Crystal, Space group, Functional, Remark, Activation energy for Na diffusion with 2% Na vacancies from MD with a DFT-corrected potential [eV]
NaTbCl4, "P-1, #2", "PET-OMat corrected by r2SCAN+rVV10, by classical dynamics", the mean slope of a curved Arrhenius plot, 0.29